{"formula": "BaPdO3", "sg": "P63mc", "xc": "mBEEF", "calculated direct gap Eg,dir [eV]": 2.428}
{"formula": "Hf3Ti2S4Se6", "sg": "No. 8", "case": "nanosheet, N = 2 layers", "xc": "HSE06+D3(BJ)", "calculated direct gap Eg,dir [eV]": 0.855}
{"formula": "ordered Hg0.5Zn0.5S(010)", "sg": "No. 26", "case": "13.8 Å thick film", "xc": "GW (G₀W₀@PBE)", "calculated direct gap Eg,dir [eV]": 2.112}
{"formula": "LaHCl2", "sg": "No. 160", "xc": "optB88-vdW", "calculated direct gap Eg,dir [eV]": 4.285}
{"formula": "B4P2AsSb(11-20)", "sg": "No. 160", "case": "6.7 Å thick film", "xc": "HISS", "calculated direct gap Eg,dir [eV]": 1.756}
{"formula": "half-Heusler HfRhAs", "sg": "F-43m", "case": "(110) surface, 12.7 Å film", "xc": "HSE", "calculated direct gap Eg,dir [eV]": 0.351}
{"formula": "CsCuS", "sg": "No. 63", "xc": "optPBE-vdW", "calculated direct gap Eg,dir [eV]": 1.768}
{"formula": "GaSBr", "sg": "No. 31", "case": "nanosheet, 1-layer-thick film", "xc": "TASK", "calculated direct gap Eg,dir [eV]": 3.798}
{"formula": "MoGeO4(110)", "sg": "No. 109", "case": "6.8 Å thick film", "xc": "r²SCAN", "calculated direct gap Eg,dir [eV]": 1.064}
{"formula": "Si2CSn(100)", "sg": "No. 42", "case": "12.8 Å thick film", "xc": "HISS", "calculated direct gap Eg,dir [eV]": 1.487}
{"formula": "Zn3SeTe2(010)", "sg": "No. 9", "case": "12.6 Å thick film", "xc": "DFT-LDA", "calculated direct gap Eg,dir [eV]": 1.431}
{"formula": "InHBr", "sg": "No. 12", "xc": "HSE03", "calculated direct gap Eg,dir [eV]": 2.478}
{"formula": "SrHSBr", "sg": "P63mc", "case": "(11-20) surface, 9.3 Å film", "xc": "HSE12s", "calculated direct gap Eg,dir [eV]": 4.756}
{"formula": "tetragonal zircon BiVO4", "sg": "I41/amd", "xc": "rev-vdW-DF2", "calculated direct gap Eg,dir [eV]": 2.693}
{"formula": "Cd2Hg2SSe3(11-20)", "sg": "No. 156", "case": "4.3 Å thick film", "xc": "HISS", "calculated direct gap Eg,dir [eV]": 2.920}
{"formula": "Mg2HgZnS4", "sg": "No. 121", "xc": "HSE", "calculated direct gap Eg,dir [eV]": 2.797, "directionally averaged hole effective mass (harmonic mean) [m0]": 0.497}
{"formula": "CsHSe", "case": "(100)-cut slab, ≈10-Å-thick layer with the outermost Cs substituted by Tl, indices in the ordered crystal's lattice basis", "xc": "HISS+SOC", "calculated direct gap Eg,dir [eV]": 2.954}
{"formula": "KAuCl4", "sg": "P21/c", "xc": "HSE03", "calculated direct gap Eg,dir [eV]": 2.429}
{"formula": "TlNbOBr4", "sg": "No. 5", "case": "nanosheet, N = 2 layers", "xc": "HSEsol", "calculated direct gap Eg,dir [eV]": 2.213, "directionally averaged hole effective mass (harmonic mean) [m0]": 0.505}
{"formula": "Fr2TaOCl5(100)", "sg": "No. 107", "case": "3.5 Å thick film", "xc": "GGA-PBEsol", "calculated direct gap Eg,dir [eV]": 2.876}
{"formula": "LaZrSbO6(11-20)", "sg": "No. 149", "case": "5.4 Å thick film", "xc": "HSE", "calculated direct gap Eg,dir [eV]": 4.342}
{"formula": "Al2B2P3As(11-20)", "sg": "No. 156", "case": "3.5 Å thick film", "xc": "PBEsol+D3", "calculated direct gap Eg,dir [eV]": 1.283}
{"formula": "Ba2SbSnP", "sg": "P21/m", "xc": "HSEsol", "calculated direct gap Eg,dir [eV]": 0.843}
{"formula": "MgGa2SiN4(100)", "sg": "No. 121", "case": "4.5 Å thick film", "xc": "HSE", "calculated direct gap Eg,dir [eV]": 0.304}
{"formula": "Mg2SeTe", "sg": "P4/mmm", "case": "(110) surface, 8.6 Å film", "xc": "HSE", "calculated direct gap Eg,dir [eV]": 1.918}
{"formula": "CdZnS2", "sg": "Pmn21", "case": "(110) surface, 3.4 Å film", "xc": "GGA-PBEsol", "calculated direct gap Eg,dir [eV]": 2.339}
{"formula": "InGa2AlSe6(001)", "sg": "No. 15", "case": "9.8 Å thick film", "xc": "HSE", "calculated direct gap Eg,dir [eV]": 2.117}
{"formula": "Pb2HgS3(100)", "sg": "No. 12", "case": "12.0 Å thick film", "xc": "LAK", "calculated direct gap Eg,dir [eV]": 1.530}
{"formula": "HgZn3SSe3(010)", "sg": "No. 8", "case": "6.0 Å thick film", "xc": "HSE", "calculated direct gap Eg,dir [eV]": 2.484}
{"formula": "RaCd2Sb2", "sg": "No. 164", "xc": "HISS+SOC", "calculated direct gap Eg,dir [eV]": 0.473}
{"formula": "Cs3GaF6(11-20)", "sg": "No. 148", "case": "6.7 Å thick film", "xc": "HSE", "calculated direct gap Eg,dir [eV]": 6.731}
{"formula": "Te2O3F2", "sg": "P-1", "case": "sheet, 2 layers", "xc": "HSE06+D3", "calculated direct gap Eg,dir [eV]": 4.955}